Crystal	Space group	Case	Method	Remark	Result
pyrite-type lead dioxide	-	+1.5% [001] uniaxial strain	TM	-	total energy per atom referenced to zero strain 1.061 meV/atom; axial stress under uniaxial loading (tensile positive) 1.888 GPa
MnRhCoAl	F-43m	-	DFT-r2SCAN	-	elastic constant C12 124.6 GPa; elastic constant C44 133.4 GPa; highest spin magnetic moment among all atomic sites 3.393 μ_B; VRH Poisson's ratio 0.249; longitudinal acoustic velocity (polycrystalline average) 6.215 km/s; transverse acoustic velocity vT in polycrystalline form 3.592 km/s
KBaP	F-43m	-2.4% isotropic strain within the (110) plane	DFT-r2SCAN	-	total energy per atom referenced to zero strain 6.362 meV/atom; mean biaxial stress (tension positive) -1.108 GPa
Co4Ni3	I4/mmm	-	MACE-MPA-0 (machine-learned potential)	without LO-TO splitting	highest-frequency Γ mode without LO–TO splitting 251 cm-1
PtMo2Se2Te4	P-6m2	-	OFR2	doubtful: it includes the strain energy of another functional's geometry	E_f -0.18 eV atom⁻¹
CdHfSi2O7	C2	-	LAK	-	optical absorption threshold at 10 per micron 5.734 eV; reflectance at 589 nm 7.993 %; refractive index at 589 nm 1.788; optical constant k at λ = 589 nm 0.000; refractive index at 193 nm 2.246; optical constant k at λ = 193 nm 0.370
Lu2AuCu	Pmc21	-	DFT-r2SCAN	-	D(E) averaged from about 0.2 eV below to about 0.2 eV above EF 0.700 states/eV per atom
Zn4CoIr7	C2	-	MACE-MPA-0 (machine-learned potential)	-	bulk modulus B 228 GPa
CdSnSSe	Pmm2	at 4 GPa	DFT-HSE06	-	D(E) averaged from about 0.2 eV below to about 0.2 eV above EF 0.138 states/eV per atom
PbCd3Se2S2	P1	P1 ordered phase, 68% dissimilar pairs	DFT-PBEsol	-	calculated electronic band gap 1.10 eV
CaSnBi2O8	Cmmm	-	DFT-r2SCAN	-	density 7.140 g/cc; mean nearest-neighbor separation 2.099 angstrom; unit-cell edge length a 6.805 angstrom; lattice constant b 7.135 angstrom; lattice parameter c 6.751 angstrom; mean distance between the bismuth site and the 4 closest atoms 2.101 angstrom
BaAl2SnO6	R-3	-	DFT-PBEsol	-	hole effective mass (harmonic mean over directions) 1.729 mₑ